tetragonal KCdSb in P4/nmm / RPBE / atomic volume: 34.8 A^3/atom
AlGaN2 in P3m1, (11-20) surface, 6.3 Å film / GGA-PBE / ionization energy: 5.85 eV
tetragonal Bi2O2S (100) surface in I4/mmm, 3.8 Å thin film / PBE+D3 / calculated VBM–CBM gap: 1.56 eV
orthorhombic TiRu3O8 in Cmmm, Cl atom occupying an O lattice site (site 3 of 3), substituted fraction x = 1/16 / GGA-PBEsol / substitution energy E_sub: 2.35 eV
cubic TaC (110) surface in F-43m, 5.1 Å thin film / revPBE / density of states within about 0.2 eV of the Fermi energy: 0.259 states/eV per atom
tetragonal WS3 in P4/ncc, 2D sheet, layer number N = 1 / rev-vdW-DF2 / formation energy per atom: -0.33 eV/atom
orthorhombic ordered Ge0.5Si0.5O2 (100) surface in Pmn21, 4.2 Å thin film / GGA-PBEsol / ⟨d_NN⟩: 1.702 Å / slab thickness between the outermost nuclei: 4.859 Å / minimum distance between any two atoms: 1.537 Å
orthorhombic FeCoPd2 (110) surface in Pmmm, 4.4 Å thin film / GGA-PBE / work function Φ: 4.85 eV
orthorhombic MgScGaO4 in Imma, neutral Mg vacancy defect, 28-atom host supercell / vdW-DF2 / net spin magnetisation per cell: 2 μ_B / max. atomic spin moment m_s: 0.497 μ_B
Fe2Co, thin film exposing the (010) face, ~8 Å thick ({110} of the parent cubic lattice), outermost Fe replaced by Ru / GGA-PBEsol / work function Φ: 5.08 eV
Lu2TaNbO8 in P2 / GGA-PBEsol / hole eff. mass (directional harmonic avg.): 2.132 mₑ
2H-WTe2, 2D sheet, 4-layer slab / rev-vdW-DF2 / ⟨d_NN⟩: 2.734 Å / thickness between the outermost atoms: 24.86 Å / mean interlayer spacing ⟨d⟩: 7.077 Å
trigonal Hf4Al2CN in P-3m1 / GGA-PBEsol / atomic volume: 15.8 A^3/atom
GaN, neutral F in an interstitial position, 36-atom simulation cell, N-rich chemical potentials / GGA-PBE / defect formation energy: 1.26 eV
Si3H, 2D sheet, outermost H replaced by Br / GGA-PBE / ionization energy: 5.28 eV
trigonal NiAgIn3 (11-20) surface in P3m1, 7.0 Å thin film / GGA-PBE / calculated VBM–CBM gap: 0.00 eV